Simulation summary

Compound & Symmetry & Theory & High-frequency dielectric constant \\
\hline
NbO2(ClO2) & P21 & r2SCAN & 4.62 \\
ZnLi$_2$I$_4$ & Pmn2$_1$, #31 & r2SCAN & 3.52 \\